First-principles data

Compound, Space group, Theory, Result
rhombohedral ScCu3S3, R-3, r²SCAN, m_h* (ab plane) 0.53 m₀; m_h* along c 1.3 m₀
trigonal CuMgGdAs2, P3m1, r²SCAN, m_h* (ab plane) 0.30 m₀; m_h* along c 0.84 m₀
orthorhombic BeNa2Se2, Ibam, r²SCAN, m_h* along c 1.2 m₀; hole eff. mass (a direction) 2.9 m₀; hole effective mass along b 9.6 m₀
hexagonal aluminum monotelluride, P63/mmc, r²SCAN+rVV10, m_h* (ab plane) 1.5 m₀; m_h* along c 0.17 m₀